Calculated properties

Calculations on In2SnBi2 (space group C2/m, #12) with HSE06 hybrid DFT (remark: doubtful) yield a density of states within about 0.2 eV of the Fermi level of 0.395 states/eV per atom. Calculations on TiSTe (space group P-3m1) with rVV10 yield a density of states within about 0.2 eV of the Fermi level of 0.543 states/eV per atom. Calculations on AgZrZnSn (space group Pmmm, #47) with HSEsol yield a density of states within about 0.2 eV of the Fermi level of 0.266 states/eV per atom and a mean Fermi velocity of 8.024 10⁵ m/s. Calculations on YCo2SiAs (space group I4mm, #107) (in the YCo2SiP lattice) with r2SCAN meta-GGA yield a density of states within about 0.2 eV of the Fermi level of 0.422 states/eV per atom, a spin polarisation near the Fermi level of 16.32 % and a largest spin moment on one atom of 0.725 μB. With optB88-vdW, we obtain for Ca4Zn (space group I4/m, #87) a density of states within about 0.2 eV of the Fermi level of 0.976 states/eV per atom. Calculations on Ni2Al (space group Fd-3m) with DFT-LDA yield a density of states within about 0.2 eV of the Fermi level of 1.147 states/eV per atom. Calculations on CuSiP2 (space group P-4m2, #115) with HISS yield a density of states within about 0.2 eV of the Fermi level of 0.264 states/eV per atom and a mean Fermi velocity of 6.101 10⁵ m/s. With LDA+SOC, we obtain for Pd2Si (space group P-62m, #189) a density of states within about 0.2 eV of the Fermi level of 0.214 states/eV per atom. With DFT (PBEsol), we obtain for Ni5In (space group C2/m, #12) a density of states within about 0.2 eV of the Fermi level of 1.387 states/eV per atom, a spin polarisation near the Fermi level of -45.18 %, a shear modulus (Hill average) of 70.02 GPa, a Young's modulus (Hill average) of 187.2 GPa, a largest spin moment on one atom of 0.300 μB and a Poisson's ratio (Hill average) of 0.337. With DFT (PBEsol), we obtain for δ-Pd2Al3 (biaxial ε∥ = +2%, (11-20) plane) a density of states within about 0.2 eV of the Fermi level of 0.239 states/eV per atom and a mean in-plane stress, positive in tension of 4.659 GPa. With N12, we obtain for La2CoCuC (space group P4/mmm, #123) a density of states within about 0.2 eV of the Fermi level of 0.544 states/eV per atom. Calculations on Ti2ZnGe3 (space group Amm2) (-2% biaxial strain in the (100) plane) with r2SCAN meta-GGA yield a density of states within about 0.2 eV of the Fermi level of 0.465 states/eV per atom, an energy relative to the unstrained cell of 8.377 meV/atom and a mean in-plane stress, positive in tension of -4.460 GPa. With PBEsol+SOC, we obtain for La2Co4AsP3 (space group Amm2) a density of states within about 0.2 eV of the Fermi level of 0.682 states/eV per atom, a largest spin moment on one atom of 0.594 μB and a largest orbital moment on one atom, in size of 0.026 μB. With HSEsol, we obtain for HfTi3C2 (space group Pm) a density of states within about 0.2 eV of the Fermi level of 0.473 states/eV per atom. Calculations on NiCuAs (space group F-43m) with DFT-LDA yield a density of states within about 0.2 eV of the Fermi level of 0.531 states/eV per atom and a mean Fermi velocity of 6.905 10⁵ m/s. Calculations on Hf4ZnCu (space group P4/mmm) with LAK yield a density of states within about 0.2 eV of the Fermi level of 0.536 states/eV per atom. Calculations on VTa (space group Cmmm, #65) (in the VMo lattice) with r2SCAN meta-GGA yield a density of states within about 0.2 eV of the Fermi level of 1.462 states/eV per atom, a mean Fermi velocity of 4.499 10⁵ m/s, a Drude plasma energy (mean over directions) of 8.448 eV and a resistivity times mean free path, ρλ (mean over directions) of 3.819 10⁻¹⁶ Ω m². With r2SCAN meta-GGA, we obtain for Sc3ZnGa3Ge2 (space group P-62m, #189) a density of states within about 0.2 eV of the Fermi level of 0.396 states/eV per atom. With DFT-LDA, we obtain for BaPtSnGe2 (space group I4mm, #107) a density of states within about 0.2 eV of the Fermi level of 0.380 states/eV per atom. With r²SCAN+SOC, we obtain for YPt3P (space group P4mm, #99) (biaxial ε∥ = -2%, (001) plane) a density of states within about 0.2 eV of the Fermi level of 0.388 states/eV per atom, an energy relative to the unstrained cell of 13.40 meV/atom and a mean in-plane stress, positive in tension of -6.531 GPa. With DFT (PBEsol), we obtain for VO2(R) (P = 2.5 GPa) a density of states within about 0.2 eV of the Fermi level of 0.499 states/eV per atom, a spin polarisation near the Fermi level of 79.19 % and a largest spin moment on one atom of 0.852 μB. With r²SCAN+SOC, we obtain for ZnZr3 (space group P63/mmc, #194) (in the MgZr3 lattice) (remark: doubtful: the average over energy may be far from the value at the Fermi level itself, and can even change the other way) a density of states within about 0.2 eV of the Fermi level of 1.302 states/eV per atom. With MS-PBEl, we obtain for A15 Ti3Au a density of states within about 0.2 eV of the Fermi level of 0.914 states/eV per atom. Calculations on Ba2N2Br (space group C2/c, #15) (-2.4% [100] uniaxial strain) with HSE06 hybrid DFT yield a density of states within about 0.2 eV of the Fermi level of 0.162 states/eV per atom, an energy relative to the unstrained cell of 2.159 meV/atom and a uniaxial stress, positive in tension of -1.127 GPa. Calculations on TiTa2Si2 (space group P4/mbm, #127) with DFT (PBEsol) yield a density of states within about 0.2 eV of the Fermi level of 0.288 states/eV per atom, a shear modulus (Hill average) of 136.4 GPa, a Young's modulus (Hill average) of 334.9 GPa, an elastic constant C11 of 381.4 GPa, an elastic constant C12 of 103.2 GPa and an elastic constant C13 of 135.2 GPa. With WC, we obtain for Ba2Cd2P2O (space group I4/mmm, #139) a density of states within about 0.2 eV of the Fermi level of 0.121 states/eV per atom. With mBEEF, we obtain for Ru3Pt2Ni (space group P4/mmm, #123) (biaxial ε∥ = -0.75%, (100) plane) a density of states within about 0.2 eV of the Fermi level of 1.083 states/eV per atom, an energy relative to the unstrained cell of 3.014 meV/atom and a mean in-plane stress, positive in tension of -4.116 GPa. Calculations on Pt3S2 (space group R32, #155) with DFT (PBEsol) yield a density of states within about 0.2 eV of the Fermi level of 0.339 states/eV per atom, an elastic constant C11 of 233.0 GPa, an elastic constant C12 of 155.9 GPa, an elastic constant C13 of 106.8 GPa, an elastic constant C33 of 287.0 GPa and an elastic constant C44 of -6.12 GPa. Calculations on YIn2Ga2 (space group I4/mmm) with WC yield a density of states within about 0.2 eV of the Fermi level of 0.381 states/eV per atom. With revTPSS, we obtain for W2IrRu (space group P4/mmm, #123) a density of states within about 0.2 eV of the Fermi level of 0.746 states/eV per atom and a mean Fermi velocity of 5.666 10⁵ m/s. With DFT (PBEsol), we obtain for AgNiSb2 (space group P-3m1) a density of states within about 0.2 eV of the Fermi level of 0.356 states/eV per atom, a mean Fermi velocity of 7.514 10⁵ m/s, a Drude plasma energy (mean over directions) of 5.691 eV, a Drude plasma energy (in the basal plane) of 6.231 eV, a Drude plasma energy (along c) of 4.416 eV and a resistivity times mean free path, ρλ (mean over directions) of 13.41 10⁻¹⁶ Ω m². Calculations on ZrNb2Se4Te2 (space group P3m1, #156) with TM yield a density of states within about 0.2 eV of the Fermi level of 0.610 states/eV per atom.